Simulation summary

Q: What does r2SCAN+U give for Rb2SrPbF6 in P21/c?
A: The shear modulus is 15 GPa and the Young's modulus is 41 GPa.

Q: What does r2SCAN+rVV10 give for Li2FeO4 in Fd-3m, No. 227?
A: The largest atomic moment is 1.17 μB, the magnetisation is 0.00 T and the lead of parallel spins over the best other order is -85 meV per magnetic atom.

Q: What does r2SCAN+rVV10 give for the (001) surface of NaW3S7 in P1?
A: The surface energy is 0.10 J/m².

Task: estimate the HSE06 result for Ba12TiO8(O2)6 in P4/nmm, No. 129.
Answer: theoretical band gap 2.94 eV

Task: estimate the r2SCAN result for the (11-21) facet of Sr3Ga3Ge2SbO14 in P321, No. 150.
Answer: surface energy 1.15 J/m²

Task: estimate the r2SCAN result for Gd3SiO5N in Cmc21.
Answer: density 7.26 g/cm³, energy above competing phases 17 meV/atom and cohesive energy 6.82 eV/atom

Q: What does r2SCAN give for Mg4InTe30O65 in R-3?
A: The volume is 14.6 Å³ per atom.

Q: What does r2SCAN+rVV10 give for Mg10(CN2)9BrCl in P3m1, No. 156?
A: The density is 2.61 g/cm³, the energy above competing phases is 22 meV/atom and the cohesive energy is 5.39 eV/atom.

Task: estimate the r2SCAN result for Co8Ni13B6Sb2 in Fm-3m.
Answer: shear modulus 95 GPa and Young's modulus 252 GPa

Task: estimate the r2SCAN result for Ni2SiTe in R3m, No. 160 (remark: the magnetic order is undecided).
Answer: largest atomic moment 0.65 μB, magnetisation 0.01 T, size of the spin polarisation at Fermi level 7 % and lead of parallel spins over the best other order 1 meV per magnetic atom

Task: estimate the r2SCAN result for ψ-Au3In2.
Answer: formation energy -0.22 eV per atom

Task: estimate the r2SCAN+rVV10 result for Bi2SbSe3 in P-3m1, No. 164.
Answer: shear modulus 20 GPa and Young's modulus 51 GPa